| crystal | system | method | remark | result |
|---|---|---|---|---|
| a free-standing (111) film of 6 cation layers cut from polar orthorhombic (Pca21) HfO2 | polar axis c, with 1 × (OH⁻ added on the positive face and H⁺ added on the negative face), doped with 1 Al for Hf and 1 interstitial H per 45 Å² cell, dopants in the outermost cation layer at the polarization's positive face | PBEsol on r²SCAN+rVV10 geometries | not checked against measurements | ΔE_sol(Al) (corundum + H₂O in, monoclinic HfO₂ out) -0.437 eV per Al |
| a free-standing (111) film of 6 cation layers cut from polar orthorhombic (Pca21) ZrO2 | polar axis c, with 1 × (OH⁻ added on the positive face and H⁺ added on the negative face), doped with 2 Al for Zr and 1 O vacancy per 46 Å² cell, dopants in the outermost cation layer at the polarization's negative face | PBEsol on r²SCAN+rVV10 geometries | not checked against measurements; includes a lasting rearrangement of the host | solution energy relative to corundum and monoclinic ZrO₂ 0.659 eV per Al |